| Compound | Symmetry | Theory | Remark | Shear modulus (Hill average) [GPa] | Young's modulus (Hill average) [GPa] | Elastic constant C11 [GPa] | Elastic constant C12 [GPa] | Elastic constant C13 [GPa] | Elastic constant C33 [GPa] |
|---|---|---|---|---|---|---|---|---|---|
| V4SnGe3H4 | P-6m2 | MACE-MPA-0 (machine-learned potential) | doubtful: it relaxed to a cell whose proportions differ from the given one's by over 8% | 57.41 | 149.1 | 190.8 | 70.09 | 104.5 | 174.4 |